Computed values

TASK gives the (100) surface of HgTlCl in P4/nmm (10.9 Å film) an electron affinity χ of 2.80 eV.

r²SCAN+D3(BJ) predicts that the (110) Al₂CS surface in I4̄2d (7.1 Å film) has a calculated electronic band gap of 1.87 eV.

r2SCAN predicts that Y₄As₃Te in Pmmm has an electronic DOS in a window of about ±0.4 eV centered on the Fermi energy of 0.237 states/eV per atom.

BEEF-vdW gives the (100) surface of Mg2LaZn4 in I4/mmm (3.5 Å film) (remark: doubtful: it includes the strain energy of another functional's geometry) a specific surface energy of 0.97 J/m2.

r²SCAN+D3(BJ)-ATM+SOC gives MgGaAs in C2 (remark: doubtful: it includes the strain energy of another functional's geometry) a ΔHf of -0.42 eV/atom.

r²SCAN+rVV10 gives Bi substituting for V in MgVO3 in Cmcm (1 in 8) a ΔE_sub of 5.00 eV.

PET-OMat-S (machine-learned potential) predicts that the (100) surface of Li2EuGeS4 in I-42m (9.7 Å film) has a specific surface energy of 0.36 J/m2.

HSE06 gives substitutional As on the S site (As_S) (site 1 of 5) in HgZn₆S₅Se₂ in Cm (1 in 15) (remark: doubtful) a total spin magnetic moment of the cell of 0.000 μB and a largest on-site spin moment of 0.115 μB.

HSE12 predicts that the (110) Cu₂HgGeSe₂Te₂ surface in Fmm2 (14.9 Å film) (remark: doubtful: it includes the strain energy of another functional's geometry) has a specific surface energy of 0.49 J/m2.

r²SCAN+rVV10 predicts that a neutral Mn monovacancy (V_Mn) in HgMnF₆ in R3̄ (32-atom cell, from the pure elements) (remark: doubtful) has a defect formation energy of 15.38 eV.

r2SCAN gives Ba₃Al₂O₆ in I4/mmm a unit cell dimension a of 3.863 angstrom, a length of lattice vector c of 21.78 angstrom, a crystallographic density Dx of 5.742 g/cc, an average nearest-neighbor distance ⟨dNN⟩ of 2.112 angstrom and a mean bond length at the Al site for 5-fold coordination of 1.932 angstrom.

SOGGA gives the (0001) surface of AgCu8 in R-3 (18.8 Å film) an electronic DOS in a window of about ±0.2 eV centered on the Fermi energy of 0.320 states/eV per atom.

r²SCAN-L predicts that Zr4PtGa in P4/mcc has an electronic DOS in a window of about ±0.4 eV centered on the Fermi energy of 1.207 states/eV per atom.

HSE06 gives Zn substituting for B (site 1 of 2) in Cd2B2O5 in P-1 (1 in 8) a unit cell dimension a of 3.474 angstrom, a lattice parameter b of 6.570 angstrom, a length of lattice vector c of 10.01 angstrom, a doped-site bond distance d_avg, averaged over the 3 nearest neighbours of 1.863 angstrom and a change in average atomic volume of 4.068 %.

HSE06 predicts that Ni substituting for N in PtN2 in Pa-3 (1 in 16) has a ΔE_sub of 4.08 eV.

LDA predicts that W substituting for Cu in CaCuO2 in P4/mmm (1 in 8) has an electronic DOS in a window of about ±0.4 eV centered on the Fermi energy of 0.198 states/eV per atom.

PBEsol predicts that the (0001) Cu₃Si surface in P6₃/mmc (4.1 Å film) has a WF of 4.74 eV.

PBEsol+D3 predicts that La₂OS₂ in Cmc2₁ has a calculated minimum direct energy gap of 2.101 eV.

r2SCAN gives the (100) surface of TiAgIn in C2/m (7.1 Å film) a net magnetization of 0.50 Bohr magnetons per atom.

PBEsol predicts that ZrVN₂ in P4/mmm has a V/N of 10.4 A^3/atom.

HSE06 gives ordered In₀.₁₂₅Ga₀.₈₇₅P₀.₇₅As₀.₂₅ in Cm a ΔHf of -0.47 eV/atom.

HSEsol+SOC predicts that TiMo₃Se₇Te in P1 has an electronic DOS in a window of about ±0.4 eV centered on the Fermi energy of 0.239 states/eV per atom.

HSE06 gives the (112̄0) Cs₂TcF₆ surface in P3̄m1 (9.3 Å film) a WF of 4.63 eV.

rev-vdW-DF2 predicts that substitutional Se on the Bi site (Se_Bi) (12-fold site) in Ba₅Bi₂O₂ in P4/mmm (1 in 8) (remark: doubtful: the moment doesn't fit the electron count, so bands are partly filled on this k-mesh) has a calculated widest band gap in the vicinity of the Fermi level of 0.342 eV and a calculated HOMO-LUMO gap of 0.000 eV.

HSE06 predicts that TaW₃GeSi₇ in P4mm has a bulk modulus of 224 GPa.

PBEsol predicts that the (010) Pd₅Se₄ surface in P2₁/c (9.2 Å film) has an average nearest-neighbor distance ⟨dNN⟩ of 2.410 angstrom, a film thickness (nucleus to nucleus) of 8.392 angstrom and a shortest interatomic distance d_min of 2.352 angstrom.

HSE06 predicts that the (110) Cs₃IrH₆ surface in Fm3̄m (6.3 Å film) has an ionisation energy of 3.46 eV.

r²SCAN+D3(BJ) gives the (010) ordered In₀.₆Ga₀.₄As₀.₆Sb₀.₄ surface in Imm2 (8.7 Å film) an ionisation energy of 4.66 eV.

MACE-MPA-0 (machine-learned potential) gives a neutral H interstitial defect (Hᵢ) in La₅Zn₃ in P4/mmm (32-atom cell, Zn-rich) a defect formation energy of -0.89 eV.

PBEsol predicts that a slab cut parallel to the (110) plane of ScRu₂Bi (about 9 Å thick) has a WF of 4.08 eV.

PBEsol predicts that Cs substituting for Ba in BaPtBi in P-6m2 (1 in 8) has a ΔE_sub of 2.01 eV.

TM predicts that Fe₆Co₃PtNi₂ in P4/mmm has an electronic DOS in a window of about ±0.4 eV centered on the Fermi energy of 0.848 states/eV per atom, a spin polarization near the Fermi level of -59.37 % and a largest on-site spin moment of 2.805 μB.